| Crystal | Space group | Theory | Absorptive part ε_2 of the interband dielectric function averaged from 800 to 2500 nm |
|---|---|---|---|
| Mg2TiRh3 | P4/mmm | DFT (r2SCAN) | 39 |